At the r2SCAN+rVV10 level, layered hexagonal (held flat) GaN with Li on 8.33% of the cation sites and Si on 16.7% of the cation sites (stress-free, one quasi-random Ga36Si8Li4N48 cell) shows a Q_Bader(Ga), mean of 1.70 e, a Q_Bader(Si), mean of 3.13 e, a Q_Bader(Li), mean of 0.88 e and a Q_Bader(N), mean of -1.87 e. According to HSE06 on r2SCAN geometries, an O atom (bonded to 3 In and 1 Zn; to 2 In and 1 Zn without the defect; 3.33 Å from the defect) at interstitial H (charge -1; as a hydroxyl; nearest metals In at 2.4 Å, Zn at 2.5 Å, In at 2.7 Å, In at 2.9 Å and In at 2.9 Å) in In-Zn-O in the amorphous phase (In:Zn at. ratio 5:1) (remark: such values missed their lab check; a learned potential made the glass; it may ionize in a larger cell; metals trap two of the electrons, and in HSE06 such forms are almost never as stable as charge +1) has an oxygen-17 quadrupolar coupling C_Q of -1.21 MHz. At the optB88-vdW//rev-vdW-DF2 level, the reaction C2H2* → 2 CH* on Al-terminated θ-CuAl2(001) precovered with 5.5 N per nm² (1.46 nm² cell) (remark: the same calculation in rev-vdW-DF2 missed its lab check on clean surfaces' barriers; the surface itself rearranges; the barrier may be too high, as the path starts above the reactants' lowest state; the layer rearranges into a higher form than its reference, and a lower one may exist) shows an Ea of the reverse step, with the products adsorbed apart as the reference of 2.62 eV. According to BEEF-vdW on rev-vdW-DF2 geometries, an ordered monolayer of the phosphonic acid C11H23O3P (R-PO(OH)2 → RPO3H* + ½ H2, R = undec-10-enyl) on W(110) (clean surface) (3.54 molecules per nm², 1 per cell) (remark: not checked against measurements) has a reaction energy per molecule relative to the uncoated surface and gas-phase molecules (negative = favorable) of -2.90 eV and a substrate work function before coating of 5.05 eV. At the r2SCAN meta-GGA level, Zn on Hf's site near the interface of amorphous HfO2 on amorphous InGa3Zn2O8 (5.6 Å into the amorphous HfO2 from interface 2, at a site bonded to 7 O) (remark: one site in one model; one charge is only metastable; the glass itself may hold the carrier; includes a wider rearrangement of the stack; involves a charge at which the stack's own anions bond to each other; not converged with the cell's size; the same calculation in HSE06 missed its lab check) shows a (+2/0) charge transition level above the a-InGa3Zn2O8 VBM of -0.01 eV and a (+1/0) charge transition level above the a-InGa3Zn2O8 VBM of -0.16 eV. According to r2SCAN+rVV10, H-terminated Ge(100)-(2×1), one H per dimer atom, after substituting F for 4.7 H per nm² (1.28 nm² cell) has a ⟨q_Bader⟩, added F, CN_Ge = 1 of -0.70 e and an average F–Ge bond length of added F bonded to 1 Ge of 1.741 Å. According to rev-vdW-DF2, ZrCp2Cl2 adsorbed on Al-terminated D023-ZrAl3(110) (remark: this method missed its lab check on binding energies) has an adsorption Gibbs free energy ΔG_ads(T, p) at T = 200 °C and p = 10 Pa, harmonic approximation of 0.36 eV, an adsorption Gibbs free energy ΔG_ads(T, p) at T = 300 °C and p = 10 Pa, harmonic approximation of 0.63 eV and an adsorption Gibbs free energy ΔG_ads(T, p) at T = 400 °C and p = 10 Pa, harmonic approximation of 0.89 eV. At the RPBE ΔSCF on r2SCAN+rVV10 geometries level, a C atom (in CH3; bonded to 3 H, and to Ti of the surface; one of 2 alike) of the adsorbed product of the step InMe2* → InMe* + Me* (earlier: InMe3 dissociates at its bond to Me) on bare (100) face of TiN (coverage 0.86 per nm²) (remark: not checked against measurements; the program warned about the relaxation's electronic state; the product may have lower forms) shows a work-function-corrected C 1s BE shift (adsorbate-free surface Φ added) relative to C coordinated to 3 H and one In in trimethylindium (TMI) vapor of -3.60 eV. At the r2SCAN + dilute-defect thermodynamics with r2SCAN vibrations level, an Al interstitial (Al_i) in AlPd (P213, No. 198) (in an open site, not as a dumbbell, lowest such form found) (remark: not checked against measurements) shows a log₁₀ of the thermal-equilibrium defect concentration per lattice site at 400 °C at exact stoichiometry of -25.0, a log10 of the equilibrium defect concentration per lattice site at 400 °C with 0.2 at.% excess Al of -20.9 and a log10 of the equilibrium defect concentration per lattice site at 400 °C with 0.2 at.% excess Pd of -29.1. At the rev-vdW-DF2//r2SCAN+rVV10 level, the reaction In(CH3)3(g) → In(CH3)2* + CH3* (dissociative adsorption) at two atoms of one trimer (bare As and bare As) on clean (111)B surface of InAs with 2×2 reconstruction (1.92 nm² cell) (remark: not checked against measurements; other bonds change too) shows an energy of reaction, from isolated reactants to product of -0.37 eV. At the PBE0-D3(BJ)/SMD//B3LYP-D4 with no outer waters level, the aqueous conversion of [NbO(C3H2O4)(C3H3O4)(H2O)2] (distorted pentagonal bipyramidal, singlet, ligand bound by 4 carboxyl O, protonated at carboxyl O) to [NbO(C3H2O4)(C3H3O4)(H2O)] (octahedral, singlet, ligand bound by 4 carboxyl O, protonated at carboxyl O) (balanced by liquid water; ligand, in any protonation state: malonate) (remark: not checked against measurements) shows a standard Gibbs energy difference (products − reactants) at 25 °C of -0.8 kJ mol⁻¹. According to HSE06 on r2SCAN geometries, an O atom (bonded to 4 In; 3.51 Å from the defect) at an O vacancy (charge +2; the missing O was bonded to 4 In; nearest metals In at 2.5 Å, In at 2.6 Å, In at 2.7 Å, In at 2.8 Å and Ga at 2.9 Å) in In-Ga-O in the amorphous phase (In:Ga at. ratio 3:1) (remark: such values missed their lab check; a learned potential made the glass; the sign means little, as η is near 1) has an oxygen-17 quadrupolar coupling C_Q of -3.52 MHz. According to harmonic transition-state theory on rev-vdW-DF2, the reaction CoCp2* → Co(cyclo[CCHCHCHCH])(Cp)* + H* on Al/Co-terminated CoAl(110) (remark: this method missed its lab check on barriers; an adsorbate's ring lies on the surface, and has nearly left its metal) has a lg(k_rev/s⁻¹) at 300 °C, site-normalised, unit coverages of -3.4. According to r2SCAN ΔSCF on r2SCAN+rVV10 geometries, an O atom (bonded to C and Al, and to Zr of the surface) of intact adsorbed AlMe2(OiPr) on bare (-111) surface of monoclinic ZrO2 (coverage 0.75 per nm²) (remark: its lab check passed, but had no case like this) has an O 1s BE (vs. E_vac of the adsorbate-free surface, one-point calibration to experiment) of 536.87 eV, an O 1s BE shift from the substrate signal of 1.72 eV, an initial-state part of BE(O 1s) − BE(substrate O 1s) of 0.76 eV and a final-state contribution to the O 1s core-level shift relative to the substrate peak of 0.96 eV. According to binary-encounter-Bethe (BEB) theory on G0W0 levels//ωB97X-D3(BJ), gaseous SiH2(OiPr) (name: dihydrido(isopropoxo)silicon) (remark: this method missed its lab check) has a maximum total electron-impact ionization cross section of 14.4 Å². At the LAK on r2SCAN geometries level, an O atom (bonded to 2 In and 1 Ga; to 3 In and 1 Ga without the defect; 3.69 Å from the defect) at interstitial H (charge -1; as a hydroxyl; nearest metals Ga at 2.4 Å, Ga at 2.6 Å, Ga at 2.6 Å, In at 2.7 Å and In at 3.4 Å) in In-Ga-O in the amorphous phase (In:Ga at. ratio 1:1) (remark: such values missed their lab check; a learned potential made the glass; metals trap two of the electrons, and in HSE06 such forms are almost never as stable as charge +1) shows an oxygen-17 quadrupolar coupling C_Q of 5.21 MHz. At the HSE06 on r2SCAN+rVV10 geometries level, the polar Pca2₁ phase of ZrO2 with 12.5 cat.% Ti ((111) film at -2% biaxial strain, one quasi-random Zr28Ti4O64 cell, uniform polarization reversal with oxygen crossing the cation planes, through Pbcm) (remark: not checked against measurements) shows an energy barrier for polarization reversal of 112.2 meV per formula unit. According to RPBE//r2SCAN+rVV10, the reaction Sc* + 3 F* + HCOOH(g) → Sc vacancy + ScF2(HCOO)(g) + HF(g) at a top Sc atom (originally bonded to 6 F) on ScF3(100) at its sixfold site (1.62 nm² cell) (remark: r2SCAN+rVV10 missed its lab check on which materials etch; includes a rearrangement of the surface; the vacancy's form may be peculiar to r2SCAN+rVV10) has an overall ΔE per removed atom of 4.00 eV. According to r2SCAN ΔSCF on r2SCAN+rVV10 geometries, a Hf atom (bonded to 4 N, and to 2 Al of the surface) of intact adsorbed Hf(NEtMe)4 on adsorbate-free Al (111) facet (coverage 0.69 per nm²) (remark: not checked against measurements; less sure for a transition metal in a compound) has a core-level Hf 4f7/2 binding-energy shift (relative to Hf bonded to 4 N in gaseous Hf(NEtMe)4, after adding the adsorbate-free surface's work function) of -0.15 eV, an initial-state part of the Hf 4f7/2 shift (relative to Hf bonded to 4 N in gaseous Hf(NEtMe)4, after adding the adsorbate-free surface's work function) of 2.26 eV and a final-state (screening) part of the Hf 4f7/2 shift (relative to Hf bonded to 4 N in gaseous Hf(NEtMe)4, after adding the adsorbate-free surface's work function) of -2.41 eV. According to LAK on r2SCAN geometries, an O atom (bonded to 1 Ga and 3 Zn at 1.91 to 2.04 Å) in Ga-Zn-O in the amorphous phase (Ga:Zn at. ratio 1:5) (defect-free, quenched sample 4) (remark: such values missed their lab check; a learned potential made the glass) has an oxygen-17 quadrupolar coupling C_Q of 1.37 MHz. According to LAK on r2SCAN geometries, GaP (F-43m) with Si replacing 3.12% of the P atoms (7.7×10²⁰ cm⁻³) (periodic array of neutral dopants, at the undoped r2SCAN lattice, no spin-orbit coupling) (remark: the same calculation in HSE06 missed its lab check) has a theoretical Δ(EC − EV) on doping for the host-like band edges of -0.132 eV. At the rev-vdW-DF2 level, outward migration of boron at the Ni/Si-terminated (010) surface of NiSi (axes b < a < c, 1.7 B atoms/nm², from its most stable site 2.15 to 4.3 Å deep to that up to 2.15 Å deep) (remark: not checked against measurements; the saddle leads to a state with a displaced host atom; not the effective barrier, as the route passes a lower minimum that would trap the atom) shows a saddle-point energy relative to the initial site, ZPE not included of 0.20 eV. According to PBEsol on rescaled r2SCAN geometries, a free-standing 0.86 nm thick (010) film of PdSi (Pnma, No. 62) (5 atomic layers, 300 K, current along [100]) (remark: not checked against measurements) has a ballistic electrical conductance per unit width with a rigid -0.2 eV shift of the Fermi level of 5.95 G₀/nm, a ballistic electrical conductance per unit width with a rigid -0.1 eV shift of the Fermi level of 6.08 G₀/nm, a ballistic electrical conductance per unit width with a rigid +0.1 eV shift of the Fermi level of 5.10 G₀/nm and a ballistic electrical conductance per unit width with a rigid +0.2 eV shift of the Fermi level of 4.22 G₀/nm. At the PBEsol on r2SCAN geometries level, an extra Ru atom in amorphous Y2Si2O7 (charge +3, Fermi level at mid-gap, mean over cells' lowest sites) (remark: not checked against measurements; a learned potential made the glass) shows a formation energy with μ_Ru set to the energy of an isolated Ru atom of -3.45 eV. According to PBEsol ΔSCF on r2SCAN+rVV10 geometries, an N atom (in a molecule with no bond to the surface; bonded to 2 C and Hf; accepting an H bond from O; one of 4 alike) of intact adsorbed Hf(NEtMe)4 on hydroxylated α-Al2O3(0001), with 15.3 bridging OH per nm² (coverage 0.73 per nm²) (remark: its lab check passed, but had no case like this) has a N 1s BE (vs. E_vac of the adsorbate-free surface, one-point calibration to experiment) of 402.39 eV. At the HSE06 on r2SCAN geometries level, O on Sb's site at the Al core of the 30° Shockley partial in AlSb (F-43m) (Burgers vector 1/6⟨112⟩, line along ⟨110⟩, glide plane (111), core structure: glide set, with its core atoms paired along the line, one defect per 17.5 Å of line) (remark: the same calculation in r2SCAN missed its lab check in Si; includes the potential of a charged line, which depends on the cell) shows a dislocation binding energy for a Fermi level 0.28 eV above the valence band maximum, positive if attractive of 1.33 eV and a dislocation binding energy for a Fermi level 1.35 eV above the valence band maximum, positive if attractive of 0.93 eV. At the r2SCAN+rVV10 level, MgCp2 on bare Cu(100) (coverage 0.99 per nm², intact) (remark: at best metastable, as a reacted form is lower in r2SCAN+rVV10) shows a Bader net charge on the adsorbed molecule or its fragments of 0.04 e and an adsorbate-induced work-function shift, Δφ of -1.14 eV. According to r2SCAN ΔSCF on HSE06 geometries, a Hf atom (bonded to 7 O at 1.96 to 2.40 Å; 0.3 Å into the amorphous SiO2 from the SiO2/HfO2 interface nearest the channel's lower face) in a stack of HfO2/SiO2/Si(001) (remark: atoms' shifts narrowly missed their lab check; one small model of the interface; a final state kept from drawing electrons into an empty level; the frozen core made Hf's shifts 21% too large in test molecules; includes this model's interface dipole) has a core-level shift (CLS) of Hf 4f from its mean binding energy at interior sites of the amorphous HfO2 of 0.07 eV. According to r2SCAN meta-GGA, an O atom (bonded to 4 In; 3.92 Å from the defect) at interstitial H (charge -1; as H on metal; nearest metals In at 1.9 Å, In at 2.0 Å, Zn at 2.5 Å, In at 3.0 Å and In at 3.6 Å) in amorphous phase of In-Ga-Zn-O with 10:1:1 cation stoichiometry (remark: not checked against measurements; a learned potential made the glass; usually not the lowest form at this charge; without the cell's charged background, about 0.2 eV higher per unit of positive charge; with the core hole its sign may differ) has an initial-state chemical shift of the O 1s binding energy from its mean in the defect-free film of 0.38 eV and a defect-induced initial-state shift in the O 1s binding energy of the same atom of -0.26 eV. At the LAK on r2SCAN geometries level, an O atom (bonded to 4 In at 2.11 to 2.27 Å) (the higher in coupling of 2 such) in In-Zn-O in the amorphous phase (In:Zn at. ratio 1:1) (defect-free, quenched sample 6) (remark: such values missed their lab check; a learned potential made the glass) shows an oxygen-17 quadrupolar coupling C_Q of 1.84 MHz. At the ωB97M-V/SMD//B3LYP-D4 level, the intermediate in H3O⁺-mediated acid hydrolysis of the Si-O bond of Si(OH)2F-OSi(OH)3, a SiO2 cluster model, in aqueous solution (no further explicit waters, etchant at 1 mol/L, associative path; at this point: adduct) shows a WBI(Si–O_leaving) of 0.40, a central Si atomic charge (IAO) of 1.98 e and a net atomic charge of the leaving O from IAO population analysis of -0.81 e. According to r2SCAN meta-GGA, Sn substituting for Ga next to Li substituting for Ga (Sn_Ga–Li_Ga) in wurtzite GaN (charge -1, Cs symmetry, atom: the defect's Li, with 4 N as neighbours) has a highest single-atom vibrational wavenumber with all other atoms frozen of 496 1/cm, a ν̃_E (intermediate-stiffness axis, all other atoms fixed) of 484 1/cm and a single-atom vibrational frequency in the softest direction with all other atoms frozen of 456 1/cm.